{"compound": "Br2 Pu1 Rb1 Te1", "space_group": "Cmcm", "method": "r2SCAN+rVV10 shifted to the HSE06 gap", "refractive index na at 589 nm": 2.14, "index of refraction for b-polarized light (589 nm)": 2.04, "index of refraction along c at a wavelength of 589 nm": 2.21}
{"compound": "As2 Pb3 S4 Te2", "space_group": "R-3m", "method": "r2SCAN+rVV10 shifted to the HSE06 gap", "RI at 589 nm (polarization ⊥ c)": 6.08, "index of refraction along c at a wavelength of 589 nm": 5.61}